Computed values

At the r2SCAN+rVV10 level, Ca2Y3Te6 (C2/m) shows a N_3d(EF) of Ca in states/(eV·Ca atom) of 0.23, a N_4d(EF) of Y in states/(eV·Y atom) of 0.70, a N_5s(EF) of Te in states/(eV·Te atom) of 0.002 and a N_5p(EF) of Te in states/(eV·Te atom) of 0.043.
According to DFT (r2SCAN), VMo6 (R-3m) has a D(EF) of 0.50 per eV per atom.
At the DFT (r2SCAN) level, BaSrZn10 (Pmmm) shows a (ρλ)_max (worst transport axis) of 20.2 ×10⁻¹⁶ Ω m².
According to DFT (r2SCAN), EuTa2O6 (Pnma) has an O 2p orbital occupancy per atom of 4.9 and a band center ε_2p − E_VBM of occupied O states of -5.97 eV.